Sc4C2Bi (space group R-3m, No. 166), Ge incorporated on the Bi sublattice, 1 of 4 replaced by r2SCAN -> lattice constant a 3.377 Å, lattice constant c 38.81 Å, mean distance from the doped site to its 12 nearest neighbours 3.237 Å, change in volume per atom -1.794 %
VMo (space group Pmmn, No. 59), Ta incorporated on the vanadium sublattice (next to 8 Mo and 6 V), Ta doping level: 25% by r2SCAN -> lattice constant a 3.121 Å, lattice constant b 4.429 Å, lattice constant c 8.689 Å, mean distance from the doped site to its 14 nearest neighbours 2.899 Å, change in volume per atom 4.301 %
Co3Pt2Pd2Ni (space group P-4m2, No. 115) by r2SCAN -> lattice constant a 3.824 Å, lattice constant c 7.224 Å
Hf3Zr3TiN7 (space group I4mm, No. 107), P incorporated on the N sublattice (site 5 of 7), P doping level: 7.14% by r2SCAN -> lattice constant a 3.245 Å, lattice constant c 31.96 Å, mean distance from the doped site to its 6 nearest neighbours 2.349 Å, change in volume per atom 4.043 %
L11 PtCu (space group R-3m), Ge substituting for Pt, 1 in 16 by r2SCAN -> lattice constant a 2.723 Å, lattice constant c 12.71 Å, mean distance from the doped site to its 12 nearest neighbours 2.664 Å, change in volume per atom -0.100 %
NbW3S7Se (space group P3m1), Br substituting for Se, 1 in 4 by rev-vdW-DF2 -> lattice constant a 3.218 Å, lattice constant c 24.88 Å, mean distance from the doped site to its 3 nearest neighbours 2.645 Å, change in volume per atom 0.115 %
Y3Ag3Ga8 (space group C2/m, No. 12), Sc incorporated on the Y sublattice (17-fold site), 1 of 6 replaced by r2SCAN -> lattice constant a 13.55 Å, lattice constant b 9.486 Å, lattice constant c 4.259 Å, mean distance from the doped site to its 17 nearest neighbours 3.225 Å, change in volume per atom -1.146 %
Ti3MoSi4 (space group Cmc21, No. 36) by r2SCAN -> lattice constant a 7.325 Å, lattice constant b 9.890 Å, lattice constant c 6.395 Å
MoSn2 (space group I4/mcm, No. 140), Ge incorporated on the Sn sublattice, 1 of 16 replaced by r2SCAN -> lattice constant a 6.753 Å, lattice constant c 5.401 Å, mean distance from the doped site to its 15 nearest neighbours 3.254 Å, change in volume per atom -1.186 %
HfAuIn (space group P-6m2, No. 187), Ge incorporated on the In sublattice, 1 of 12 replaced by r2SCAN -> lattice constant a 4.665 Å, lattice constant c 3.146 Å, mean distance from the doped site to its 3 nearest neighbours 2.632 Å, change in volume per atom -0.885 %
PbSnSTe (space group P1, No. 1), Bi incorporated on the Te sublattice (next to 2 Pb and 4 Sn), 1 of 8 replaced by PBEsol -> lattice constant a 4.260 Å, lattice constant b 7.382 Å, lattice constant c 7.580 Å, mean distance from the doped site to its 6 nearest neighbours 3.120 Å, change in volume per atom -0.384 %
wurtz-stannite Ag2CdSnS4 by r2SCAN -> lattice constant a 8.053 Å, lattice constant b 7.213 Å, lattice constant c 6.774 Å